First-principles data

ordered Ta0.2Nb0.8C [R-3m, rhombohedral], neutral point defect Ta_Nb (site 1 of 2), 40 atoms per supercell, pure elements as reference by r2SCAN+SOC -> ΔEf -0.1 eV
ordered Ga0.5Al0.5P0.5Sb0.5 [Pm, monoclinic], neutral point defect Sb_P (site 3 of 3), 24 atoms per supercell, pure elements as reference by DFT (PBEsol) -> ΔEf 1.0 eV